Compound & Symmetry & Case & Method & Result \\
\hline
LaMg4Cu2 & P42/mnm & (111) surface & r²SCAN & WF 3.3 eV \\
Cs2HgBr4 & Pnma, #62 & - & r²SCAN & net spin moment 0.0 Bohr magnetons per atom \\
MgCdSn2As4 & I-4 & - & r²SCAN+rVV10 & shear modulus 25 GPa; Young's modulus of elasticity 65 GPa \\
La3O3Se & C2/m, #12 & - & r²SCAN & density ρ 6.03 g/cm³; energy above the lowest-energy combination of other phases 64 meV/atom; E_coh 6.50 eV atom⁻¹ \\
(0001) Zr6ON surface & R32, #155 & - & r²SCAN & surface energy γ 1.8 J/m² \\
TiMo3As4 & Pm & - & r²SCAN & Wulff shape elongation 1; equilibrium crystal shape (ECS) flatness 1.09; average surface energy of the equilibrium crystal shape 1.31 J/m²; formation energy at a particle size of 5 nm -0.290 eV atom⁻¹; Wadell sphericity of the Wulff polyhedron 0.90 \\
Sc5Si4 & Cmce, #64 & - & r²SCAN & shear modulus 35 GPa; Young's modulus of elasticity 94 GPa \\
ScZr2Si2 & P4/mbm & (100) surface & r²SCAN & surface energy γ 1.9 J/m² \\